crystal & space group & case & functional & remark & result \\
\hline
stannite Cu$_{2}$HgGeS$_{4}$ & I$\bar{4}$2m & Be$_\text{Cu}$, 1 of 8 replaced & DFT (r2SCAN) & - & lattice parameter along the a axis 5.545 angstrom; lattice parameter c 10.35 angstrom; average distance from the dopant site to its 4 nearest neighbors 2.171 angstrom; ΔV$_{atom}$/V$_{atom}$ -0.011 % \\
Rb4Zn2PbSn & Amm2 & - & DFT-PBEsol & - & lattice parameter along the a axis 6.649 angstrom; cell length b 11.31 angstrom; lattice parameter c 8.217 angstrom \\
Ba2SrCl6 & P-62m & S substituting for Cl (12-fold site), 5.56% S & hybrid DFT (HSE06) & - & lattice parameter along the a axis 8.073 angstrom; lattice parameter c 4.511 angstrom; average distance from the dopant site to its 12 nearest neighbors 3.411 angstrom; ΔV$_{atom}$/V$_{atom}$ 0.481 % \\
ordered W$_{0.75}$Mo$_{0.25}$S$_{1.25}$Te$_{0.75}$ & P1 & Sb$_\text{S}$ (site 4 of 5), 1 of 10 replaced & r2SCAN+D3(BJ) & - & lattice parameter along the a axis 3.325 angstrom; cell length b 5.719 angstrom; lattice parameter c 13.84 angstrom; average distance from the dopant site to its 3 nearest neighbors 2.767 angstrom; ΔV$_{atom}$/V$_{atom}$ 1.334 % \\
Ba2CaPt7Al2 & C2/m & Ga substituting for Al, 1 in 6 & DFT (r2SCAN) & - & lattice parameter along the a axis 9.755 angstrom; cell length b 5.635 angstrom; lattice parameter c 9.202 angstrom; average distance from the dopant site to its 6 nearest neighbors 2.507 angstrom; ΔV$_{atom}$/V$_{atom}$ 0.072 % \\
Ba$_{3}$Zn$_{2}$P$_{4}$ & C2/m & - & DFT-PBEsol & - & lattice parameter along the a axis 16.35 angstrom; cell length b 4.312 angstrom; lattice parameter c 6.941 angstrom; ρ 4.942 g/cm3; average distance from each atom to its closest neighbor 2.654 angstrom; lattice parameter β (conventional cell) 113.7 deg \\
Mg2HgZnS4 & P3m1 & Tl substituting for Hg, 1 in 4 & DFT (r2SCAN) & - & lattice parameter along the a axis 3.999 angstrom; lattice parameter c 13.27 angstrom; average distance from the dopant site to its 4 nearest neighbors 2.691 angstrom; ΔV$_{atom}$/V$_{atom}$ 1.342 % \\
GaAl$_{6}$NP$_{6}$ & Cm & Mg$_\text{Al}$ (site 2 of 6), 1 of 18 replaced & DFT (r2SCAN) & - & lattice parameter along the a axis 16.38 angstrom; cell length b 3.725 angstrom; lattice parameter c 9.286 angstrom; average distance from the dopant site to its 4 nearest neighbors 2.475 angstrom; ΔV$_{atom}$/V$_{atom}$ 0.526 % \\
HfZrTi2S8 & - & Sb substituting for Ti in a sheet, 1 in 6 & DFT (r2SCAN) & - & lattice parameter along the a axis 3.582 angstrom; cell length b 12.41 angstrom; out-of-plane distance between the outermost atoms 3.049 angstrom; average distance from the dopant site to its 6 nearest neighbors 2.572 angstrom; ΔA$_{atom}$/A$_{atom}$ 1.486 % \\
Cs$_{2}$SnCl$_{4}$Br$_{2}$ & I4/mmm & Te$_\text{Cl}$, 1 of 16 replaced & hybrid DFT (HSE06) & - & lattice parameter along the a axis 7.783 angstrom; lattice parameter c 10.70 angstrom; mean dopant–nearest-neighbour distance 2.779 angstrom; ΔV$_{atom}$/V$_{atom}$ 1.831 % \\
VPt$_{9}$Pd$_{2}$ & P4/mmm & - & DFT (r2SCAN) & doubtful: a missing or small moment may come from starting with too little spin, or none & lattice parameter along the a axis 3.912 angstrom; lattice parameter c 11.74 angstrom \\
Cd$_{2}$GeAs$_{4}$ & Pnma & Na$_\text{Cd}$, 1 of 8 replaced & DFT (r2SCAN) & - & lattice parameter along the a axis 7.279 angstrom; cell length b 7.459 angstrom; lattice parameter c 12.87 angstrom; average distance from the dopant site to its 4 nearest neighbors 2.805 angstrom; ΔV$_{atom}$/V$_{atom}$ 0.602 % \\
SrGa$_{2}$Al$_{6}$ & P4/mmm & - & DFT (r2SCAN) & - & lattice parameter along the a axis 4.136 angstrom; lattice parameter c 9.837 angstrom \\
cubic BaZrO3 & Pm-3m & Si substituting for O, 4.17% Si & DFT (r2SCAN) & - & lattice parameter along the a axis 4.256 angstrom; average distance from the dopant site to its 2 nearest neighbors 2.498 angstrom; ΔV$_{atom}$/V$_{atom}$ 3.627 % \\
Ru2NiCu & P4/mmm & - & DFT (r2SCAN) & - & lattice parameter along the a axis 2.561 angstrom; lattice parameter c 7.543 angstrom; ρ 10.88 g/cm3; average distance from each atom to its closest neighbor 2.561 angstrom; shortest nearest-neighbor distance 2.561 angstrom \\
ZnCN2 & C2 & - & DFT (r2SCAN) & - & lattice parameter along the a axis 10.32 angstrom; cell length b 8.775 angstrom; lattice parameter c 5.427 angstrom \\